DFT results

At the r2SCAN level, a free-standing 2D crystal of platinum disulfide (bilayer, 180° twist, S above subsurface S) (remark: doubtful) shows an ionisation energy of 5.93 eV. At the PBE+D3 level, a free-standing 2D crystal of ordered In₀.₅Ga₀.₅Te (double layer, interlayer rotation 180°, Te at the In top site) (remark: doubtful) shows an ionisation energy of 5.07 eV. According to r2SCAN+rVV10+SOC, a free-standing 2D crystal of tungsten disulfide (double layer, interlayer rotation 180°, S at the W top site) has an ionisation energy of 5.45 eV. At the PBE+D3 level, a sheet of SbGaSe2S (two layers, parallel, Se over S) (remark: doubtful) shows an ionisation energy of 5.33 eV. At the r2SCAN+rVV10 level, a sheet of CdInAlS4 (remark: doubtful) shows an ionisation energy of 5.44 eV. At the optB88-vdW level, a sheet of WSeTe (two layers, turned 180°, Te over a hollow) (remark: doubtful) shows an ionisation energy of 5.56 eV. At the r2SCAN+D3(BJ) level, a free-standing 2D crystal of PbHgTe₂ (double layer, interlayer rotation 180°, Te–Te eclipsed across the interface) (remark: doubtful) shows an ionisation energy of 5.32 eV. According to rev-vdW-DF2, a sheet of CdCl2 (two layers, turned 180°, Cl over Cl) has an ionisation energy of 8.12 eV. According to MS2, a free-standing 2D crystal of NiClBr (double layer, interlayer rotation 180°, Cl–Cl eclipsed across the interface) (remark: doubtful) has an ionisation energy of 6.10 eV. At the PBE+D3(BJ) level, a free-standing 2D crystal of gallium(II) sulfide shows an ionisation energy of 6.32 eV. According to rev-vdW-DF2, a sheet of GeSe (two layers, parallel, Ge over Ge) (remark: doubtful) has an ionisation energy of 5.91 eV. According to rSCAN, a free-standing 2D crystal of ordered GaSe₀.₅S₀.₅ (2L, θ = 180°, S-over-hollow registry) (remark: doubtful) has an ionisation energy of 5.77 eV.